Computed values

1. Pb2SnTiO6 [P4/mmm]: LDA formation energy -2.19 eV/atom
2. SrO [P63/mmc, no. 194], started as wurtzite: MACE-MPA-0 (machine-learned potential) formation energy -2.81 eV/atom [measured: SrO (Fm-3m): formation enthalpy -589.1 kJ/mol, or -3.053 eV/atom (298 K)]
3. ZrC [P63mc]: r²SCAN+SOC (remark: doubtful: it includes the strain energy of another functional's geometry) formation energy -0.50 eV/atom [measured: ZrC (Fm-3m): formation enthalpy -44.1 kcal/mol (298 K)]
4. NbTaW2 [P4/mmm, no. 123]: MS2 formation energy -0.05 eV/atom